Calculated properties

[scalar-relativistic PBE0] an isolated pair of neutral Sn and Bi atoms, lowest electronic state found, relative to the separate atoms (remark: not checked against measurements; lacks spin-orbit coupling, which matters here): interaction energy at a separation of 2 Å = 3.063 eV, interaction energy at a separation of 2.2 Å = -0.309 eV, interaction energy at a separation of 2.4 Å = -1.590 eV
[r²SCAN molecular dynamics] Br-Si(100)(2×1) with one Si-Br bond on each dimer atom, one impact of a neutral 50 eV Ar atom, incident at 75° from the normal, on a line that passes 1.68 Å from Br 2.1 Å above the top and 0.29 Å from Br 2.1 Å above the top, slab at 0 K, depths below the host's highest atom, negative above it (remark: one trajectory, not a mean): kinetic energy of the impinging particle at a simulation time of 124.9 fs = 47.33 eV
[r²SCAN+rVV10] a-Al₂O₃ (7.2 OH/nm²), hexafluoroacetylacetone (enol) adsorbed, surface cell area 1.11 nm² (remark: not checked against measurements; one patch of a glass that a learned potential made; the slab has a lower form): non-dissociative adsorption energy (negative if bound) = -1.39 eV
[PBEsol on r²SCAN geometries] Ru on Cu's site in amorphous Cu50Zr50, mean over sites (remark: not checked against measurements; a learned potential made the glass; only 1 site gave a value; sites were chosen for an easy hop of the host's atom): E_b(solute–V_Cu), neighbouring pair, positive for attraction = 0.19 eV
[LDA on r²SCAN+rVV10 geometries] isolated slab with 6 metal-atom layers built from bulk ferroelectric Pca21 Hf₀.₅Zr₀.₅O₂ in the (100) orientation, [001] polar axis, Hf and Zr on alternating atomic planes, HCl adsorbed on both surfaces at 2 per 26 Å² each (remark: not checked against measurements): E_surf (mean of both faces, relative to the crystal and free HCl at 0 K) = -0.38 J/m², energy above the monoclinic bulk (space group P21/c), with HCl referenced to the free molecule at 0 K = -58.4 meV per cation, energy of the parent bulk crystal relative to the bulk monoclinic (P21/c) phase = 43.3 meV per cation, binding energy per adsorbed HCl relative to the pristine film (negative for favorable binding) = -1.755 eV
[r²SCAN] AlN (aluminum nitride) (P6₃mc, #186), ordered alloy with Be substituting for 1 of 8 Al atoms, hexagonal wurtzite, P3m1-symmetric Al₇BeN₈ cell with no net charge, shear deformation in the (10-10)[-12-10] system, otherwise stress-free: strain along the plane normal under 21% shear = 1.5 %, strain along the plane normal under 23.2% shear = 1.9 %, strain along the plane normal under 24.5% shear = 2.2 %, strain along the plane normal under 26.2% shear = 2.6 %, strain along the plane normal under 28% shear = 2.8 %
[r²SCAN ΔSCF on r²SCAN+rVV10 geometries] adsorbate-free (111) surface of CoSi₂ with Si/Co/Si as its top three atomic layers, N atom (bonded to 2 C and Zr, and to Si of the surface; one of 3 alike) of intact adsorbed Zr(NMe2)4, coverage 0.91 × 10¹⁴ cm⁻² (remark: its lab check passed, but had no case like this): N 1s BE (vs. E_F, one-point calibration to experiment) = 398.86 eV
[LAK on r²SCAN geometries] amorphous In-Ga-O with In:Ga = 2:1, O atom (bonded to 3 In; 2.61 Å from the defect) at an O vacancy holding two H (charge 0; as two H on metals; the missing O was bonded to 3 In and 1 Ga; nearest metals Ga at 1.9 Å, In at 2.2 Å, In at 2.3 Å, In at 2.5 Å and In at 3.4 Å) (remark: such values missed their lab check; a learned potential made the glass): ¹⁷O quadrupolar coupling constant C_Q = 4.39 MHz